Simulation summary

Crystal; Space group; Case; Method; Remark; Result
TiCl2 (titanium dichloride); Fmm2, #42; +0.5% equibiaxial strain in (010); r2SCAN+D3(BJ); -; mean atomic volume 19.3 Å^3/atom
Pb3SnSeTe2S; C2, #5; -; PET-OMat-S (machine-learned potential); doubtful: the cells may differ in a second way, such as a distortion that only some of them made, so their differences needn't come from the stated change; E_rel (reference: Pmm2 ordering, 46% unlike pairs) -3.398 meV per atom
TaIr7 intermetallic; Fm-3m, #225; -; PET-OMat-S (machine-learned potential); -; "polycrystalline P-wave velocity 5.191 km s⁻¹; aggregate shear-wave velocity VS 3.010 km s⁻¹; θD from the mean sound velocity 404.8 K"
C14H8Se2; P2_1/c, #14; pressurized to 6 GPa; evGW@r2SCAN; -; calculated energy band gap 3.84 eV
Li3CrH6; C2/m; -; GAM; -; magnetic moment per atom 0.30 Bohr magnetons per atom
Al3B3N5P; Cm, #8; -; rev-vdW-DF2; doubtful; directional harmonic mean hole mass ⟨1/mh*⟩⁻¹ 0.555 mₑ
BeGa2SiN4; I-42m, #121; -; DFT-PBEsol; -; "directional harmonic mean hole mass ⟨1/mh*⟩⁻¹ 0.546 mₑ; Hill shear modulus 130.9 GPa; Young's modulus (Voigt–Reuss–Hill average) 324.1 GPa; C11 311.5 GPa; C12 144.4 GPa"
Na2SrBe2F8; R-3m; +3.6% shear strain between [11-20] and [1-100]; DD-PBE0; -; calculated energy band gap 13.04 eV
K2NiF4-type calcium orthogermanate; -; -0.75% equibiaxial strain in (001); DFT-HSE06; -; "calculated direct gap Eg,dir 5.719 eV; directional harmonic mean hole mass ⟨1/mh*⟩⁻¹ 1.239 mₑ; total energy per atom referenced to zero strain 1.246 meV per atom; average in-plane normal stress (+ tensile, − compressive) -2.018 GPa"
scandium yttrium selenide ScYSe3; P2_1/m, #11; keeping the ScBiSe3 lattice; DFT-PBEsol; -; calculated direct gap Eg,dir 1.037 eV
magnesium scandium manganese sulfide Mg2Sc3MnS8; R-3m, #166; pressurized to 1 GPa; PBEsol+DMFT; -; calculated energy band gap 0.00 eV
In5GaP4Sb2; Pmm2, #25; -; PBEsol+D3(BJ); doubtful: it includes the strain energy of another functional's geometry; formation energy -0.06 eV atom⁻¹
NbVO5; P4/nmm; -; rSCAN; doubtful: it includes the strain energy of another functional's geometry; formation energy -2.76 eV atom⁻¹
NiSeBr; C2/m, #12; keeping the PdSeBr lattice; DFT-HSE06; -; calculated direct gap Eg,dir 2.195 eV
TiWS2Se2; P-3m1, #164; +1% equibiaxial strain in (0001); HISS; -; calculated energy band gap 0.00 eV
ScAuSn intermetallic; P-6m2, #187; -; DFT-PBEsol; without LO-TO splitting; highest phonon wavenumber at q = 0 (without LO–TO splitting) 197 1/cm